With optB88-vdW, we obtain for YZn₂Ga₂ (No. 139) (remark: doubtful: differences from other cells or methods may come from unequal k-meshes, smearings or other settings) a density of states within about 0.4 eV of the Fermi energy of 0.263 states/eV per atom.
With EAM (force field), we obtain for FeCoPd₄ (No. 123) (remark: without LO-TO splitting) a highest-frequency Γ mode without LO–TO splitting of 248 cm-1.
With SOGGA, we obtain for Sr₂NiH₅ (No. 107) (remark: doubtful: it includes the strain energy of another functional's geometry) a formation enthalpy of -0.48 eV per atom.
With r2SCAN meta-GGA, we obtain for the point defect Fe_V (site 1 of 3) in TiTa₂V₃C₃ (No. 156) (1/12 substitution) a substitutional energy of 1.52 eV.
With r2SCAN+D3(BJ), we obtain for HfZr2S2Te4 (Cm) a formation enthalpy of -1.30 eV per atom.
With r2SCAN+SOC, we obtain for Ti3Ir2Zn3 (P-62m) a density of states within about 0.4 eV of the Fermi energy of 0.576 states/eV per atom.
With HSE06 hybrid DFT, we obtain for the point defect V_Si⁰ (site 3 of 11) in Ge₄Si₁₁C (No. 8) (supercell size: 32 atoms) a density of states within about 0.4 eV of the Fermi energy of 0.103 states/eV per atom.
With GGA-PBEsol, we obtain for the point defect Hf_Sr in BaSrRhGe (No. 160) (1/7 substitution) a density of states within about 0.4 eV of the Fermi energy of 0.889 states/eV per atom.
With vdW-DF-cx, we obtain for Re substituting for Ti in rock-salt TiN (Fm-3m) (1 in 16) (remark: doubtful: it includes the strain energy of another functional's geometry) a substitutional energy of 4.94 eV.
With r2SCAN meta-GGA, we obtain for the (010) facet of HfW₂RuO₈ (No. 35) (10.3 Å thick) a density of states within about 0.2 eV of the Fermi energy of 0.369 states/eV per atom.
Calculations on the (110) facet of half-Heusler NaCdAs (4.6 Å thick) with r2SCAN+rVV10 yield an EA of 2.66 eV.
Calculations on the point defect Ag_Cu in CuAl₇ (No. 123) (1/8 substitution) with DFT-LDA (remark: doubtful: it includes the strain energy of another functional's geometry) yield a substitutional energy of 0.26 eV.